Task: estimate the r2SCAN molecular dynamics result for one impact of a neutral 25 eV Ne atom on initially clean buckled-dimer Si(100)-p(2×2) with 13.5 F atoms added per nm² (along the normal, aimed 0.1 Å from the highest Si atom, closest distance of the line 1.30 Å to F 0.8 Å above the top and 1.50 Å to F 0.6 Å above the top, with the slab at 0 K, depths taken from the host's highest atom, positive beneath, negative above) (remark: one trajectory, not a mean).
Answer: projectile nearest-neighbour distance after 34.4 fs 2.57 angstrom, projectile nearest-neighbour distance after 43.4 fs 2.50 angstrom, projectile nearest-neighbour distance after 52.3 fs 2.53 angstrom, projectile nearest-neighbour distance after 61.2 fs 2.78 angstrom and projectile nearest-neighbour distance after 70.1 fs 3.18 angstrom

Q: What does r2SCAN molecular dynamics give for one impact of a neutral 25 eV O atom on bare (0001) face of Ru (normally incident on a substrate at 0 K, aimed 0.1 Å off the outermost ruthenium atom, along a line 0.10 Å from top-layer ruthenium and 1.48 Å from ruthenium 2.0 Å beneath the top, depths from the outermost substrate atom, negative on the vacuum side) (remark: the pseudopotentials make the closest collision's repulsion too high; one trajectory, not a mean)?
A: The projectile nearest-neighbour distance after 0.5 fs is 3.06 angstrom, the projectile nearest-neighbour distance after 4.1 fs is 2.43 angstrom, the projectile nearest-neighbour distance after 7.6 fs is 1.79 angstrom, the projectile nearest-neighbour distance after 11.9 fs is 1.12 angstrom, the projectile nearest-neighbour distance after 12.5 fs is 1.10 angstrom and the projectile nearest-neighbour distance after 17.8 fs is 1.89 angstrom.